DFT results

When an O atom (neighbours Ga at 1.91 Å (which has 4 O), Zn at 1.93 Å (3 O), Zn at 2.01 Å (4 O); 3.32 Å from the defect) at an O vacancy (charge +1; the missing O was bonded to 1 In, 1 Ga and 2 Zn; nearest metals Zn at 1.7 Å, Zn at 2.0 Å, In at 2.3 Å, Ga at 2.9 Å and Ga at 3.7 Å) in amorphous In-Ga-Zn oxide (In:Ga:Zn = 1:1:2) is calculated with LAK on r2SCAN geometries (remark: a learned potential made the glass; this form is never the stable one in HSE06), the net s spin on the atom (in its PAW sphere) is 0.004 electrons and the net p spin on the atom (in its PAW sphere) is 0.043 electrons.

When an O atom (bonded to 3 Ga at 1.85 to 2.00 Å) in amorphous ternary oxide containing gallium and zinc in a mole ratio of 2 to 1 (defect-free, quenched sample 2) is calculated with r2SCAN with semicore states (remark: such values missed their lab check; a learned potential made the glass), the quadrupole coupling C_Q of ¹⁷O is 4.83 MHz.

When gaseous Ga(EtCp) is calculated with PBE0-D3(BJ), the shortest Ga-C distance (centre to ligand) is 2.406 Å, the longest Ga-C distance (centre to ligand) is 2.426 Å, the intrinsic atomic orbital charge on the central Ga is 0.26 e and the Bader charge on the central Ga is 0.49 e.

We ran HSE06 on r2SCAN geometries on the extrinsic stacking fault on (111) in SiC in F-43m (remark: not checked against measurements) and found that its fault energy is -9.9 mJ/m².

We ran B2GP-PLYP-D3(BJ)//ωB97X-D3(BJ) on the gas-phase dissociative ionization e⁻ + SiFClBrI → SiClBrI + F⁺ + 2 e⁻ (remark: not checked against measurements) and found that its thermochemical threshold energy at 0 K is 23.66 eV.

When wurtzite GaN with 16.7% Ca and 8.33% Nb on the cation sublattice (stress-free, one quasi-random Ga36Ca8Nb4N48 cell, single domain) is calculated with r2SCAN+rVV10, the clamped-ion piezoelectric constant e33 is -0.83 C/m², the internal-strain part of the piezoelectric constant e33 is 1.91 C/m² and the clamped-ion elastic constant C33 is 376 GPa.

When interstitial Al in Cu2Al3 in P-3m1 is calculated with r2SCAN + dilute-defect thermodynamics (remark: not checked against measurements), the effective formation energy at low temperature (stoichiometric crystal) is 1.42 eV.

We ran rev-vdW-DF2 on Sc4C3 in I-43d (remark: not checked against measurements) and found that its harmonic enthalpy of formation at 298 K is -0.631 eV/atom.

When Si on Pd's site in PdSi in Pnma is calculated with PBEsol + dilute-defect thermodynamics (remark: not checked against measurements), the effective (Arrhenius) formation energy at 300 °C (stoichiometric crystal) is 1.64 eV, the effective (Arrhenius) formation energy at 300 °C (0.2 at.% excess Pd) is 3.26 eV and the effective (Arrhenius) formation energy at 300 °C (0.2 at.% excess Si) is -0.01 eV.

We ran DFT-PBEsol on wurtzite Al0.75Sc0.25N with Si on 6.25% of the cation sites and compensating vacancies on 2.08% of the cation sites ((0001) film at +3% biaxial strain, one quasi-random Al32Sc12Si3N48 cell) (remark: not checked against measurements) and found that its longitudinal sound speed along c at open circuit is 8.21 km/s.

When the gas-phase dissociative electron attachment e⁻ + Zr(MeCp)Me → ZrMe + MeCp⁻ is calculated with r2SCAN-D4//ωB97X-D3(BJ) (remark: not checked against measurements; a ground state's spin is unsure), the thermochemical threshold energy at 0 K is 2.90 eV.

When bis(ethylcyclopentadienyl)ruthenium adsorbed on Cu2O(100) with 5.6 bridging OH/nm² (model of native copper oxide) (1.43 nm² cell, gas at 10 Pa) is calculated with transition-state theory on rev-vdW-DF2//r2SCAN+rVV10 (remark: not checked against measurements), the log10 of the equilibrium fractional coverage by the intact molecule, ignoring reactions (250 °C) is -6.2.